{"compound": "ordered SrGe0.5Si0.5", "space_group": "Amm2", "method": "r2SCAN", "CIELAB lightness": 70, "a*": -6, "b* value": 0.00, "C*ab": 6}
{"compound": "Cs5V2Cl12", "space_group": "P-1", "method": "r2SCAN+U+rVV10", "electronic density of states at the Fermi level N(EF) [per eV per atom]": 0.33}
{"compound": "Sr-Pd-In-Ga compound Sr2Pd4InGa3", "space_group": "P-4m2", "method": "r2SCAN", "EFG tensor eigenvalue Vzz for Sr [×10²¹ V/m²]": 1.40, "Sr-site field-gradient asymmetry parameter": 0.16, "size of the Sr NMR quadrupolar coupling CQ [MHz]": 10.3, "maximum strontium nuclear quadrupole resonance (NQR) frequency [MHz]": 1.71, "EFG tensor eigenvalue Vzz for In [×10²¹ V/m²]": -2.69, "In-site field-gradient asymmetry parameter": 0.00}
{"compound": "CaZnSi2 (calcium zinc silicide)", "space_group": "Cmcm", "method": "r2SCAN", "EFG tensor eigenvalue Vzz for Ca [×10²¹ V/m²]": -0.88, "Ca-site field-gradient asymmetry parameter": 0.09, "size of the Ca NMR quadrupolar coupling CQ [MHz]": 0.873, "maximum calcium nuclear quadrupole resonance (NQR) frequency [MHz]": 0.187, "EFG tensor eigenvalue Vzz for Zn [×10²¹ V/m²]": -2.28, "Zn-site field-gradient asymmetry parameter": 0.36}